At the r2SCAN level, YSi (P21/m, no. 11) shows a maximum ρλ over the transport axes of 146 ×10⁻¹⁶ Ω m².

According to r2SCAN, Sr2Ir4Ge3As (P-4m2, no. 115) has a maximum ρλ over the transport axes of 64.5 ×10⁻¹⁶ Ω m².

According to r2SCAN, Nb5AlAs2 (I4/mcm, no. 140) has a maximum ρλ over the transport axes of 24.0 ×10⁻¹⁶ Ω m².

According to r2SCAN, TaMnIr2 (I4/mmm, no. 139) has a maximum ρλ over the transport axes of 52.9 ×10⁻¹⁶ Ω m².

At the r2SCAN+rVV10 level, La4SnBi2 (I-42d, no. 122) shows a maximum ρλ over the transport axes of 54.6 ×10⁻¹⁶ Ω m² and a current spin polarisation P of 63 %.

According to r2SCAN, TiCuSi (P-62m, no. 189) has a maximum ρλ over the transport axes of 72.6 ×10⁻¹⁶ Ω m².

According to r2SCAN, Sr3In3Sn (C2/m) has a maximum ρλ over the transport axes of 137 ×10⁻¹⁶ Ω m².

According to r2SCAN+rVV10, LaAg8Te6 (R-3, no. 148) has a maximum ρλ over the transport axes of 63.8 ×10⁻¹⁶ Ω m².

At the r2SCAN+rVV10 level, Cs2LiCdSb2 (Ibam, no. 72) shows a maximum ρλ over the transport axes of 391 ×10⁻¹⁶ Ω m² and a current spin polarisation P of -27 %.

According to r2SCAN, Ir2InGa2 (I4/mmm) has a maximum ρλ over the transport axes of 78.5 ×10⁻¹⁶ Ω m².

According to r2SCAN, LaRuIn2 (Cmcm, no. 63) has a maximum ρλ over the transport axes of 54.1 ×10⁻¹⁶ Ω m².

At the r2SCAN level, BaAu6Si2 (P4/mmm, no. 123) shows a maximum ρλ over the transport axes of 25.9 ×10⁻¹⁶ Ω m².

At the r2SCAN+rVV10 level, Sr2N (R-3m, no. 166) shows a maximum ρλ over the transport axes of 254 ×10⁻¹⁶ Ω m².

At the r2SCAN level, La6ScZn5 (Cmmm, no. 65) shows a maximum ρλ over the transport axes of 28.3 ×10⁻¹⁶ Ω m².

According to r2SCAN, Mg2AgGa2Al2 (C2/m, no. 12) has a maximum ρλ over the transport axes of 14.5 ×10⁻¹⁶ Ω m².

According to r2SCAN, Ti3Ta3Pt2 (R32) has a maximum ρλ over the transport axes of 16.9 ×10⁻¹⁶ Ω m².